{"formula": "BaLaO2I", "sg": "I4mm", "xc": "MACE-MPA-0 (machine-learned potential)", "isotropic shear modulus μ (Hill approximation) [GPa]": 12.22, "VRH-averaged elastic modulus E [GPa]": 32.91, "C11 [GPa]": 86.20, "C12 [GPa]": 19.15, "C13 [GPa]": 15.16, "C33 [GPa]": 57.37}
{"formula": "AgCuAl", "sg": "P21/m", "xc": "MACE-MPA-0 (machine-learned potential)", "isotropic shear modulus μ (Hill approximation) [GPa]": 30.40, "VRH-averaged elastic modulus E [GPa]": 82.86, "Hill-averaged Poisson ratio": 0.363, "longitudinal acoustic velocity (polycrystalline average) [km/s]": 4.369, "transverse sound velocity v_t of the polycrystalline aggregate [km/s]": 2.027, "Debye temperature from elastic constants [K]": 276.6}
{"formula": "Au₆Zn₈Ga", "sg": "R-3, #148", "xc": "PET-OMAD-S (machine-learned potential)", "isotropic shear modulus μ (Hill approximation) [GPa]": 27.69, "VRH-averaged elastic modulus E [GPa]": 76.56, "C11 [GPa]": 143.4, "C12 [GPa]": 89.66, "C13 [GPa]": 83.06, "C33 [GPa]": 182.7}
{"formula": "IrInO₄", "sg": "P2/c, #13", "xc": "SevenNet-l3i5 (machine-learned potential)", "isotropic shear modulus μ (Hill approximation) [GPa]": 53.19, "VRH-averaged elastic modulus E [GPa]": 143.3, "Hill-averaged Poisson ratio": 0.347, "longitudinal acoustic velocity (polycrystalline average) [km/s]": 5.197, "transverse sound velocity v_t of the polycrystalline aggregate [km/s]": 2.513, "Debye temperature from elastic constants [K]": 365.4}
{"formula": "K₄Bi₃SbS₄Se₄", "sg": "Cm, #8", "xc": "PET-MAD-S 1.6 (machine-learned potential)", "isotropic shear modulus μ (Hill approximation) [GPa]": 18.12, "VRH-averaged elastic modulus E [GPa]": 44.03, "maximum phonon frequency at Γ (simulation cell) [cm-1]": 264.0, "Hill-averaged Poisson ratio": 0.215, "longitudinal acoustic velocity (polycrystalline average) [km/s]": 3.232, "transverse sound velocity v_t of the polycrystalline aggregate [km/s]": 1.948}
{"formula": "Nb₃Ir₄Zn", "sg": "P4/mmm, #123", "xc": "PET-OMat-S (machine-learned potential)", "isotropic shear modulus μ (Hill approximation) [GPa]": 84.23, "VRH-averaged elastic modulus E [GPa]": 224.7, "C11 [GPa]": 341.0, "C12 [GPa]": 137.9, "C13 [GPa]": 186.9, "C33 [GPa]": 329.0}
{"formula": "ordered Cd₀.₂Hg₀.₈Se₀.₂S₀.₈", "sg": "P1, #1", "xc": "PET-OMAD-S (machine-learned potential)", "isotropic shear modulus μ (Hill approximation) [GPa]": 14.41, "VRH-averaged elastic modulus E [GPa]": 39.82, "maximum phonon frequency at Γ (simulation cell) [cm-1]": 276.9, "CdHg₄Se₅–CdHg₄S₅ mixing energy (I-4 endmembers as reference) [meV/atom]": 2.461, "Hill-averaged Poisson ratio": 0.382, "longitudinal acoustic velocity (polycrystalline average) [km/s]": 3.233}
{"formula": "Ca2NbN3", "sg": "C2/c", "xc": "PET-OMat-S (machine-learned potential)", "isotropic shear modulus μ (Hill approximation) [GPa]": 51.69, "VRH-averaged elastic modulus E [GPa]": 135.1, "Hill-averaged Poisson ratio": 0.307, "longitudinal acoustic velocity (polycrystalline average) [km/s]": 6.993, "transverse sound velocity v_t of the polycrystalline aggregate [km/s]": 3.690, "Debye temperature from elastic constants [K]": 490.7}
{"formula": "HgZn₂S₃", "sg": "Fdd2, #43", "xc": "Stillinger-Weber (force field)", "isotropic shear modulus μ (Hill approximation) [GPa]": 22.85, "VRH-averaged elastic modulus E [GPa]": 62.44, "Hill-averaged Poisson ratio": 0.366, "longitudinal acoustic velocity (polycrystalline average) [km/s]": 4.431, "transverse sound velocity v_t of the polycrystalline aggregate [km/s]": 2.036, "Debye temperature from elastic constants [K]": 245.8}
{"formula": "Mg₂Sc₃Ni₂", "sg": "Cmmm, #65", "xc": "PET-OMat-S (machine-learned potential)", "isotropic shear modulus μ (Hill approximation) [GPa]": 24.30, "VRH-averaged elastic modulus E [GPa]": 63.74, "Hill-averaged Poisson ratio": 0.312, "longitudinal acoustic velocity (polycrystalline average) [km/s]": 4.948, "transverse sound velocity v_t of the polycrystalline aggregate [km/s]": 2.588, "Debye temperature from elastic constants [K]": 319.3}
{"formula": "Ni₂Sn₃", "sg": "P6₃/mmc, #194", "xc": "PET-OMat-S (machine-learned potential)", "isotropic shear modulus μ (Hill approximation) [GPa]": 41.15, "VRH-averaged elastic modulus E [GPa]": 107.8, "C11 [GPa]": 140.5, "C12 [GPa]": 79.25, "C13 [GPa]": 62.86, "C33 [GPa]": 158.0}
{"formula": "Au₃TaSe₄", "sg": "P-43m, #215", "xc": "PET-OMat-S (machine-learned potential)", "isotropic shear modulus μ (Hill approximation) [GPa]": 11.87, "VRH-averaged elastic modulus E [GPa]": 31.19, "C11 [GPa]": 48.88, "C12 [GPa]": 17.52, "C44 [GPa]": 9.84, "Hill-averaged Poisson ratio": 0.314}